Simulation summary

When atomic F adsorbed on bare Ir(111) (coverage 0.98 per nm²) is calculated with r2SCAN+rVV10, the shortest F_ads–Ir_surf bond distance is 1.94 Å.